First-principles data

bare Ta(110), surface Ta atom (bonded to 10 Ta, and to O of the adsorbate; 0.1 Å above the adsorbate-free surface's top heavy atom; Ta-Ta 2.76 to 3.51 Å, Ta-adsorbate O 2.44 Å) beside intact adsorbed hexafluoroacetylacetone (enol), coverage 0.81 per nm²; RPBE ΔSCF on r²SCAN+rVV10 geometries (remark: its lab check passed, but had no case like this); BE(Ta 4f7/2) relative to the Fermi edge with single-line experimental calibration 22.03 eV; Ta 4f7/2 chemical shift referenced to the substrate's own Ta 4f7/2 line 0.47 eV
clean c-TaN(100) with a distorted structure, surface Ta atom (bonded to 5 N, and to F of the adsorbate; 0.7 Å below the adsorbate-free surface's top heavy atom; one of 3 alike) beside intact adsorbed SiF4, coverage 0.65 per nm²; r²SCAN ΔSCF on r²SCAN+rVV10 geometries (remark: its lab check passed, but had no case like this; the thin slab distorts; the surface is metastable, as it has a lower form; partly dissociated, with a bond stretched by over 18%; the slab is probably too thin, so it may be 0.4 eV off; its calibration, in a metal, may not carry over); BE(Ta 4f7/2) relative to the Fermi edge with single-line experimental calibration 24.06 eV